First-principles data

According to DD-PBE0 on r2SCAN geometries, a single interstitial Ni atom in a-GeS2 (charge 0, mean over cells' lowest sites) (remark: not checked against measurements; a learned potential made the glass; the guest binds to a flaw of the glass in some cells; the glass settled further in some cells) has an E_sol vs. isolated Ni atom of -4.02 eV.
At the DD-PBE0 on r2SCAN geometries level, an extra Nb atom in amorphous Si3N4 (charge +3, Fermi level at mid-gap, mean over cells' lowest sites) (remark: not checked against measurements; a learned potential made the glass; the guest binds to a flaw of the glass in some cells) shows an E_sol vs. isolated Nb atom of -3.69 eV.
According to PBEsol on r2SCAN geometries, a Re substitutional on Si in CoSi2 (Fm-3m, cubic) (remark: not checked against measurements) has a Re impurity formation energy, referenced to bulk Re and bulk Si of 1.03 eV.
According to rev-vdW-DF2 on r2SCAN+rVV10 geometries, one Kr atom in organosilica glass (SiCOH) with equimolar CH3 and Si (model composition Si22C22O33H66) (at one cell's lowest site, centred 2.14 Å from the nearest atom of the undisturbed glass, closest contact Kr to H 2.91 Å) (remark: not checked against measurements; the glass is a bond-switching model) has an incorporation energy relative to the isolated gas species (negative if bound) of -0.18 eV.
According to optB86b-vdW on r2SCAN geometries, interstitial Au in NbN (P-6m2, hexagonal) (remark: not checked against measurements; it pushes an atom of N off its site) has an Au defect formation energy (reference: elemental bulk Au) of 12.87 eV.
According to PBEsol on r2SCAN geometries, a Cu substitutional on N in TaN (P-62m, hexagonal) (remark: not checked against measurements; may not be converged with the cell's size) has a defect formation energy of dissolved Cu, chemical potentials set by bulk Cu and N2 of 7.32 eV.
According to DFT-r2SCAN, I trapped at a vacancy of Ir in IrO2 (P42/mnm) (I next to 6 O, including the vacancy's formation, I taken from I2 gas, removed Ir referred to the pure element) (remark: not checked against measurements) has an energy of solution ΔE_sol (ZPE not included) of 3.98 eV and a zero-point-corrected energy of solution ΔE_sol of 4.01 eV.
At the optB86b-vdW on r2SCAN geometries level, a Pd substitutional on B in TaB2 (P6/mmm, hexagonal) (remark: not checked against measurements) shows a Pd impurity formation energy, referenced to bulk Pd and bulk B of 1.98 eV.
At the r2SCAN+rVV10 on rescaled r2SCAN geometries level, one F atom captured by the V monovacancy in VN (P-6m2, hexagonal) (F next to 2 V and 4 N, including the vacancy's formation, F taken from HF with release of H2, removed V referred to the pure element) (remark: not checked against measurements) shows an energy of solution ΔE_sol (ZPE not included) of 7.09 eV and an E_sol incl. r2SCAN ZPE of 7.07 eV.
At the optB86b-vdW on r2SCAN geometries level, a Co substitutional on Al in NbAl3 (I4/mmm, tetragonal) (the lowest of the inequivalent sites, rich limits set by the pure elements or spontaneous vacancies, ignoring other compounds) (remark: not checked against measurements) shows a dissolution energy of Co from bulk Co (Nb-rich) of 0.57 eV and a dissolution energy of Co from bulk Co (Al-rich) of 1.13 eV.
At the RPBE on r2SCAN geometries level, a Fe substitutional on Ti in Ti5Si3 (P63/mcm, hexagonal) (the lowest of the inequivalent sites) (remark: not checked against measurements) shows a Fe impurity formation energy, referenced to bulk Fe and bulk Ti of 0.71 eV.
At the DFT-r2SCAN level, a Pt substitutional on Ta in Ta2N (P-31m, trigonal) (rich limits set by the pure elements or spontaneous vacancies, ignoring other compounds) (remark: not checked against measurements) shows a dissolution energy of Pt from bulk Pt (Ta-rich) of 2.45 eV and a dissolution energy of Pt from bulk Pt (N-rich) of 0.90 eV.
According to PBEsol on r2SCAN geometries, interstitial Co in Ni3Si (Pm-3m) (remark: not checked against measurements) has a Co defect formation energy (reference: elemental bulk Co) of 3.97 eV.
At the RPBE on rescaled r2SCAN geometries level, one P atom captured by the Si monovacancy in Mo3Si (Pm-3n, cubic) (P next to 12 Mo, including the vacancy's formation, P taken from PH3 with release of H2, removed Si referred to the pure element) (remark: not checked against measurements) shows an energy of solution ΔE_sol (ZPE not included) of 0.76 eV and an E_sol incl. r2SCAN ZPE of 0.58 eV.